Formula, Case, Method, Remark, Splitting of the top two valence bands at K [meV], Mean electrostatic potential at the upper layer's atoms minus the lower's [mV]
a parallel bilayer of MoSe2 in AbA BcB stacking, "at +2% biaxial strain, sites lettered from the bottom, anions in capitals", rev-vdW-DF2 with spin-orbit coupling, not checked against measurements, 69, -60.0